a single absorbed water molecule in amorphous InGaZnO₄ (as H2O or 2 OH) (at a site beside a void where it rests at charge 0 as two hydroxyls, with O bonded to Ga at 1.87 Å, In at 2.23 Å, and O bonded to Zn at 1.99 Å, In at 2.12 Å) was studied in r2SCAN meta-GGA (remark: a learned potential made the glass; not checked against measurements, and a related check on crystals missed; one site in one model), where its E_2OH − E_molecule equals -0.20 eV.